DFT results

[r²SCAN molecular dynamics] pristine Ge(100) in the p(2×2) buckled-dimer reconstruction after an uptake of 3.1 HF nm⁻², recoil ejection of F from the surface, momentum imparted along the outward normal to the topmost atom, F, held to the surface by 1 F-Ge bond, 1.28 nm² surface cell at 0 K (remark: not checked against measurements): est. post-escape outward K.E. of F (recoil energy 5.242 eV) = 0.13 eV, est. post-escape outward K.E. of F (recoil energy 7.054 eV) = 2.06 eV
[r²SCAN molecular dynamics] rearranged amorphous InGaZnO4 with OH, then modified by replacing OH with F (1.7 per nm²), recoil ejection of F from the surface, PKA: F with 1 F–In bond to the surface, depth from topmost atom: 0.55 Å, direction: outward normal, cell: 1.16 nm², temperature: 0 K (remark: not checked against measurements; the fragment may still share charge with the slab where its flight was stopped; a learned potential made the glass): est. post-escape outward K.E. of F (recoil energy 5.819 eV) = 0.08 eV
[r²SCAN molecular dynamics] initially bare Mo(100), then modified (added F: 20.2 per nm²), recoil ejection of F from the surface, kick along the outward normal to the F atom, which has 1 F-Mo bond to the surface and is outermost, 0.79 nm² cell at 0 K (remark: not checked against measurements): est. post-escape outward K.E. of F (recoil energy 6.081 eV) = 0.31 eV, est. post-escape outward K.E. of F (recoil energy 8.01 eV) = 2.44 eV
[r²SCAN molecular dynamics] aminated monoclinic HfO2(001), with 3.8 bridging NH2 and 3.8 bridging OH per nm², then modified (added HF: 0.9 per nm²), recoil ejection of F from the surface, kick along the outward normal to the F atom, which has 2 F-Hf bonds to the surface and lies 1.60 Å below the highest atom, 1.06 nm² cell at 0 K (remark: not checked against measurements; the fragment may still share charge with the slab where its flight was stopped): est. post-escape outward K.E. of F (recoil energy 10.18 eV) = 0.47 eV